Formula & System & Theory & Remark & Result \\
\hline
an O vacancy with added 2 H near the interface of amorphous La2O3 on amorphous SiO2 & 1.8 Å into the amorphous La2O3 from interface 1 & TASK & one site in one model; a metastable level in HSE06; includes a wider rearrangement of the stack; the same calculation in HSE06 missed its lab check & (+2/+1) charge transition level above the VBM of amorphous La$_{2}$O$_{3}$ 3.74 eV; (+1/0) charge transition level above the VBM of amorphous La$_{2}$O$_{3}$ 1.90 eV \\
V_O defect in the interface region of a-La$_{2}$O$_{3}$ on a-HfO$_{2}$ & 5.4 Å into the amorphous HfO2 from interface 1, at a site bonded to 3 Hf & DFT-HSE06 & one site in one model; the glass itself may hold the carrier; not converged with the cell's size; a lower structure may be missing; this method missed its lab check & (+2/0) charge transition level above the VBM of amorphous La$_{2}$O$_{3}$ 3.86 eV; E$_{c}$ − E(+2/0), amorphous La$_{2}$O$_{3}$ 0.86 eV; (+2/0) charge transition level above the VBM of amorphous HfO$_{2}$ 4.54 eV; E$_{c}$ − E(+2/0), amorphous HfO$_{2}$ 1.02 eV \\